When Ga<sub>3</sub>AlN<sub>4</sub> (space group Amm2, #38) (ε = +2% along [010], all other strain components zero) is calculated with PBE, the hole mass (harmonic mean over directions) is 0.450 m_e.
When a 2D sheet of MoSTe is calculated with PBE, the mean distance to the nearest neighbour is 2.535 Å, the height between the outermost atoms is 3.482 Å, the lattice constant a is 3.317 Å and the mean distance from the Mo site to its 3 nearest neighbours is 2.414 Å.
We ran PET-OMat-S (machine-learned potential) on LiBSe2 (space group Cm) (remark: without LO-TO splitting) and found that its highest zone-center phonon is 811 cm⁻¹.
When tetragonal lead titanate (space group P4mm, #99) ([001] axis strained uniaxially by -1.6%) is calculated with PBE, the calculated band gap is 1.90 eV.